First-principles data

TiTe (titanium monotelluride) (Pnma, #62), (100) face, 10.1 Å thick
functional: r2SCAN meta-GGA
specific surface energy: 1.41 J/m^2

HfRhNiZn(100) (I-4m2, #119), 10.1 Å thick
functional: r2SCAN meta-GGA
specific surface energy: 2.11 J/m^2

Sc2Ag2Al(110) (Cmmm, #65), 8.4 Å thick
functional: DFT (PBEsol)
specific surface energy: 1.61 J/m^2

Y4SeS2(11-20) (R-3m, #166), 7.7 Å thick
functional: HSE06 hybrid DFT
remark: doubtful: it includes the strain energy of another functional's geometry
specific surface energy: 1.06 J/m^2

Co4PtNi2(11-20) (R3m, #160), 5.1 Å thick
functional: r2SCAN meta-GGA
specific surface energy: 2.20 J/m^2

RbLi2BiCl6(11-20) (R-3, #148), 13.1 Å thick
functional: HISS
remark: doubtful: it includes the strain energy of another functional's geometry
specific surface energy: 0.16 J/m^2

Pb4SnSSe4 (C2/m), (100) surface, 12.3 Å film
functional: HSE06 hybrid DFT
specific surface energy: 0.30 J/m^2

Ti2MoCu (Fm-3m), (110) surface, 8.7 Å film
functional: TM
remark: doubtful: it includes the strain energy of another functional's geometry
specific surface energy: 2.52 J/m^2

NiIn3(100) (P42/mnm, #136), 6.8 Å thick
functional: GAM
remark: doubtful: it includes the strain energy of another functional's geometry
specific surface energy: 0.61 J/m^2

Ag4SiSe4(010) (Cm, #8), 8.8 Å thick
functional: r2SCAN+D3(BJ)
remark: doubtful: it includes the strain energy of another functional's geometry
specific surface energy: 0.40 J/m^2

KO3I (P21/m), (100) surface, 8.3 Å film
functional: WC
remark: doubtful: it includes the strain energy of another functional's geometry
specific surface energy: 0.25 J/m^2

Ag3Al7(110) (C2/m, #12), 5.8 Å thick
functional: PET-OMAD-S (machine-learned potential)
specific surface energy: 0.88 J/m^2

LiTaIrAl(110) (F-43m, #216), 6.5 Å thick
functional: r2SCAN meta-GGA
specific surface energy: 2.44 J/m^2

SrAuAs (P63/mmc), (11-20) surface, 4.5 Å film
functional: PET-MAD-S 1.6 (machine-learned potential)
specific surface energy: 0.79 J/m^2

TiTaMo4(010) (Cmmm, #65), 14.3 Å thick
functional: r2SCAN+SOC
remark: doubtful: it includes the strain energy of another functional's geometry
specific surface energy: 4.05 J/m^2

Ag2Te2Se(100) (C2/m, #12), 13.8 Å thick
functional: r2SCAN meta-GGA
remark: doubtful: it includes the strain energy of another functional's geometry
specific surface energy: 0.39 J/m^2

Nb2V3Al (P63/mmc), (10-10) surface, 12.7 Å film
functional: r2SCAN+rVV10
specific surface energy: 2.87 J/m^2

cuprite cuprous oxide(311), 7.6 Å thick
functional: vdW-DF2
remark: doubtful: it includes the strain energy of another functional's geometry
specific surface energy: 1.24 J/m^2

Sn5Te6(110) (C2/m, #12), 18.6 Å thick
functional: r2SCAN meta-GGA
specific surface energy: 0.19 J/m^2

Y2Hf2N3(001) (C2/m, #12), 16.4 Å thick
functional: r2SCAN meta-GGA
specific surface energy: 1.80 J/m^2

Au5Zn4Ge(101) (P4/mmm, #123), 6.3 Å thick
functional: HSE12s
remark: doubtful: it includes the strain energy of another functional's geometry
specific surface energy: 0.82 J/m^2

ThRuSi3(100) (I4mm, #107), 4.2 Å thick
functional: r2SCAN+SOC
specific surface energy: 1.56 J/m^2

Mg2YPd4Al(11-20) (R-3m, #166), 9.0 Å thick
functional: r2SCAN meta-GGA
specific surface energy: 1.16 J/m^2

Nb8Sn(110) (I4/mmm, #139), 13.9 Å thick
functional: MACE-MPA-0 (machine-learned potential)
specific surface energy: 2.34 J/m^2

Pd4Si (P4/nbm), (100) surface, 11.0 Å film
functional: PET-OMAD-S (machine-learned potential)
specific surface energy: 2.00 J/m^2

Sc5TiIn6(001) (Immm, #71), 6.6 Å thick
functional: DFT (PBEsol)
specific surface energy: 1.11 J/m^2

CdGaSbTe(11-20) (R3m, #160), 8.8 Å thick
functional: r2SCAN+D3(BJ)
remark: doubtful: it includes the strain energy of another functional's geometry
specific surface energy: 0.48 J/m^2

VTaNbC3(110) (I4mm, #107), 4.4 Å thick
functional: vdW-DF2
remark: doubtful: it includes the strain energy of another functional's geometry
specific surface energy: 1.23 J/m^2

CaHgI2(11-20) (R-3m, #166), 15.4 Å thick
functional: PET-OMat-S (machine-learned potential)
specific surface energy: 0.15 J/m^2

Ni3Sn-type UPt3(0001), 7.4 Å thick
functional: DFT (PBEsol)
specific surface energy: 1.51 J/m^2

Ni3Cu2Al5 (Cmmm), (100) surface, 8.1 Å film
functional: PET-OMat-S (machine-learned potential)
specific surface energy: 1.29 J/m^2

Ga5N2P2Sb (R3m), (11-20) surface, 5.5 Å film
functional: BEEF-vdW
remark: doubtful: it includes the strain energy of another functional's geometry
specific surface energy: 0.41 J/m^2